According to r2SCAN meta-GGA, Fe9Al2B9 (space group Cmcm) has a crystallographic density Dx of 6.30 g/cm³, an energy relative to competing phases of 30 meV/atom, a cohesive energy (E_coh) of 5.51 eV atom⁻¹ and a N(EF) of 0.38 per eV per atom.
According to r2SCANh, GdSn2TaV8O28 (space group P-1) has an E_form of -2.6 eV atom⁻¹.
According to r2SCAN meta-GGA, CsPrS2 (space group P6_3/mmc, no. 194) (temperature: 300, carriers: electrons, doping: 19) (remark: 4f levels left out) has a theoretical E_CBM − E_VBM of the bands used of 2.98 eV.
At the HSEsol level, Ag7MgBeAl7Te16 (space group P2, no. 3) shows a theoretical band gap of 1.8 eV.
According to HSE06 hybrid DFT, CuGaSnS4 (space group I-4, no. 82) has a theoretical smallest valence-to-conduction band separation at the same k-point of 1.79 eV and a crystallographic density Dx of 4.10 g/cm³.
At the r2SCAN meta-GGA level, SrSc7As4S4 (space group Cmmm, no. 65) shows an atomic volume of 20 Å³/atom.
According to r2SCAN meta-GGA, Gd5Lu3O12 (space group R-3, no. 148) has an atomic volume of 15 Å³/atom.
At the r2SCAN meta-GGA level, Co5Al4Si(1 0 5) (space group P4/mmm, no. 123) shows a surface energy σ of 2.2 J m⁻².
At the r2SCAN+U level, Mg6VO8 (space group Fm-3m, no. 225) shows a surface V_O formation energy of 4.50 eV.
At the r2SCAN meta-GGA level, the (10-11) surface of Mo3Te4 (space group R-3) shows a surface energy σ of 0.3 J m⁻².
At the r2SCAN meta-GGA level, GdMnHf16(CN2)9N18 (space group P3) shows an E_form of -1.2 eV atom⁻¹.
According to r2SCAN+rVV10, CsScC6Te2 (space group P2_1/m, no. 11) has an E_form of -0.5 eV atom⁻¹.